According to r2SCAN+rVV10, LiScGeS4 [Cmcm] has a density ρ of 2.93 g/cm3, a decomposition energy (negative if stable) of 91 meV per atom and a cohesive energy of 4.41 eV/atom.

According to r2SCAN, NbGe$_3$ [P4$_2$/mnm] has a volume per atom of 20 Å³/atom.

At the r2SCAN level, LiZr$_2$Co$_4$Pd$_2$In$_3$ [Immm] shows a bulk modulus B$_0$ of 119 GPa.

According to r2SCAN+U, Ni2FeF7 [P21/c] has a max. atomic moment of 4.07 Bohr magnetons, a saturation magnetization of 0.00 T and an energy advantage of parallel spin alignment over the best alternative arrangement of -55 meV per magnetic atom.

According to r2SCAN+rVV10, Te2S5 [P3121] has a calculated electronic band gap of 1.5 eV.

According to r2SCAN, ScAl$_2$N$_3$ [I4cm] has a ΔE$_f$ of -1.7 eV/atom.

According to r2SCAN+rVV10, MnRuSb$_2$ [Pnnm] has a calculated electronic band gap of 0.0 eV.

At the diffusion Monte Carlo on cohesion (with LDA's fixed nodes) level, Mg$_3$B$_6$C$_8$ [C222$_1$] shows a diffusion Monte Carlo cohesive energy of 6.16 eV/atom.

At the HSE06 level, NaBaTaTcO$_6$ [F$\bar{4}$3m] shows a ΔE$_f$ of -2.5 eV/atom.

At the r2SCAN+rVV10 level, Ir$_2$WTe$_6$ [P$\bar{3}$1m] shows a max. atomic moment of 1.39 Bohr magnetons, a saturation magnetization of 0.00 T, an absolute value of the spin polarization at E$_F$ of 0.00 % and an energy advantage of parallel spin alignment over the best alternative arrangement of -17 meV per magnetic atom.

According to r2SCAN, TiCu$_3$Si$_3$ [P6/mmm] has a density ρ of 5.17 g/cm3, a decomposition energy (negative if stable) of 187 meV per atom, a cohesive energy of 4.43 eV/atom and a density of states at the Fermi level of 0.40 per eV per atom.

At the r2SCAN+rVV10 level, ZrAsF [P2] shows a volume per atom of 17 Å³/atom.

According to r2SCAN, Fe3ScIr2O9 [P63/mcm] has a G of 64 GPa and a Young's modulus of 175 GPa.

At the r2SCAN level, CoPdZn$_2$ [P4/mmm] shows a density ρ of 9.39 g/cm3, a decomposition energy (negative if stable) of 78 meV per atom, a cohesive energy of 3.20 eV/atom and a density of states at the Fermi level of 0.29 per eV per atom.

According to r2SCAN+rVV10, Cs$_7$Pb$_7$O$_9$(BO$_3$) [R3] has a density ρ of 6.19 g/cm3, a decomposition energy (negative if stable) of 52 meV per atom and a cohesive energy of 4.03 eV/atom.

At the a learned potential, on a structure that the potential relaxed and DFT didn't level, Ba$_3$H$_5$ [Pbam] shows a MLIP-relaxed volume (no DFT relaxation) of 19.41 Å³/atom, a MLIP formation energy (MLIP-relaxed structure, no DFT relaxation) of -0.520 eV/atom and a MLP-predicted formation energy with respect to competing phases for a structure relaxed by the MLP only, without DFT of 59 meV per atom.

At the r2SCAN level, the (110) surface of B2AsP [I-42d] shows a surface energy γ of 1.8 J m-2.

According to r2SCAN+U, ZrVO3 [Pna21] has a ΔE$_f$ of -3.1 eV/atom.

At the r2SCAN+rVV10 level, Au$_2$HfS$_3$ [P1] shows a ΔE$_f$ of -0.9 eV/atom.

According to r2SCAN+rVV10, the (10-1) surface of NaSb [P21/c] has a surface energy γ of 0.3 J m-2.

At the HSE06 level, Ta$_2$NbO$_8$ [C2/m] shows a calculated minimum direct band gap of 4.20 eV.

According to r2SCAN+rVV10, the VCo(110) surface [Pm$\bar{3}$m] has a WF of 4.5 eV.

At the r2SCAN+rVV10 level, Mn3RuGaSb5 [R3m] shows a ΔE$_f$ of -0.1 eV/atom.

At the r2SCAN+rVV10 level, YBiS3 [P21/m] (no spin) shows a volume per atom of 24 Å³/atom.

At the r2SCAN+rVV10 level, BeSi2Sb2 [Cmc21] shows a net spin moment of 0.0 μ_B/atom.

According to r2SCAN, Ag$_3$InHfO$_5$ [Cc] has a density ρ of 7.77 g/cm3, a decomposition energy (negative if stable) of 37 meV per atom and a cohesive energy of 4.80 eV/atom.

According to r2SCAN, YCu5O4 [P2/c] has a volume per atom of 14 Å³/atom.

At the r2SCAN level, K3PdO2 [Pnma] shows a net spin moment of 0.0 μ_B/atom.

According to r2SCAN, Pt$_4$Si [Cmmm] has a ΔE$_f$ of -0.5 eV/atom.

According to r2SCAN, NiSbAs [Cc] has a density ρ of 6.92 g/cm3, a decomposition energy (negative if stable) of 142 meV per atom and a cohesive energy of 3.45 eV/atom.

At the PET-MAD, harmonic, on a structure that the potential relaxed and DFT didn't level, SrCaAgF$_5$ [P4/nmm] shows a wavenumber of the lowest-lying q = 0 optical phonon computed with an ML potential (negative for an unstable mode) of 43 cm^-1, a maximum phonon frequency at Γ from a machine-learned interatomic potential (no NAC) of 406 cm^-1, a lowest cell-doubling zone-boundary phonon frequency (MLIP, imaginary modes shown as negative) of -5 cm^-1 and a highest phonon frequency from a machine-learned interatomic potential of 407 cm^-1.

At the r2SCAN level, CoMnFeCrN$_4$ [I$\bar{4}$] shows a ΔE$_f$ of -0.3 eV/atom.